{"formula": "LaHg2", "sg": "#191", "case": "-2% biaxial strain in the (0001) plane", "xc": "r2SCAN+SOC", "mean density of states in a window of roughly ±0.2 eV centred on EF [states/eV per atom]": 0.740, "average Fermi velocity [10⁵ m/s]": 4.554}
{"formula": "B1 tantalum monocarbide", "xc": "DFT (PBEsol)", "mean density of states in a window of roughly ±0.2 eV centred on EF [states/eV per atom]": 0.313, "average Fermi velocity [10⁵ m/s]": 9.596, "VRH shear modulus G [GPa]": 230.8, "Hill-averaged Young's modulus [GPa]": 566.6, "second-order elastic constant C11 [GPa]": 777.2, "second-order elastic constant C12 [GPa]": 131.5, "measured": "shear modulus = 220 GPa (B1, 300 K), Young's modulus = 560 GPa, C11 = 550 GPa (B1, single crystal, neutron data), C12 = 150 GPa (B1, single crystal, neutron data)"}
{"formula": "ordered Ru2Ge0.5Si0.5", "sg": "#187", "xc": "DFT (PBEsol)", "mean density of states in a window of roughly ±0.2 eV centred on EF [states/eV per atom]": 1.323, "spin polarization near the Fermi level [%]": -21.98, "highest spin magnetic moment among all atomic sites [μB]": 0.483}
{"formula": "PbSrHfNbO6", "sg": "#216", "case": "-0.5% biaxial strain in the (001) plane", "xc": "PW91", "mean density of states in a window of roughly ±0.2 eV centred on EF [states/eV per atom]": 0.327}
{"formula": "Cr3Fe3Sn2", "sg": "#187", "xc": "vdW-DF-C09", "mean density of states in a window of roughly ±0.2 eV centred on EF [states/eV per atom]": 0.742, "spin polarization near the Fermi level [%]": 16.06, "highest spin magnetic moment among all atomic sites [μB]": 2.154}
{"formula": "Al4PBi2Sb", "sg": "#156", "xc": "vdW-DF-cx", "mean density of states in a window of roughly ±0.2 eV centred on EF [states/eV per atom]": 0.052}
{"formula": "TiPt2NiSi4", "sg": "Pm", "case": "+2.25% uniaxial strain along [010]", "xc": "SCAN", "mean density of states in a window of roughly ±0.2 eV centred on EF [states/eV per atom]": 0.505}
{"formula": "HfVNiSi2", "sg": "I-4m2", "xc": "DFT-LDA", "mean density of states in a window of roughly ±0.2 eV centred on EF [states/eV per atom]": 0.968}
{"formula": "tungsten monophosphide", "sg": "#187", "xc": "DFT (PBE)", "mean density of states in a window of roughly ±0.2 eV centred on EF [states/eV per atom]": 0.377, "average Fermi velocity [10⁵ m/s]": 6.878, "VRH shear modulus G [GPa]": 145.1, "Hill-averaged Young's modulus [GPa]": 362.8, "second-order elastic constant C11 [GPa]": 371.7, "second-order elastic constant C12 [GPa]": 135.1}
{"formula": "La4O3Te3", "sg": "#10", "xc": "DFT (PBEsol)", "mean density of states in a window of roughly ±0.2 eV centred on EF [states/eV per atom]": 0.220}
{"formula": "CsCl-type cobalt monosilicide", "sg": "#221", "xc": "DFT (PBE)", "mean density of states in a window of roughly ±0.2 eV centred on EF [states/eV per atom]": 0.860, "spin polarization near the Fermi level [%]": -56.61, "highest spin magnetic moment among all atomic sites [μB]": 0.557, "total energy with respect to the P213 structure [meV per atom]": 202.3}
{"formula": "TiCrSe2", "sg": "P-3m1", "case": "on the lattice of TiCrS2", "xc": "DFT (PBE)", "remark": "doubtful", "mean density of states in a window of roughly ±0.2 eV centred on EF [states/eV per atom]": 0.749}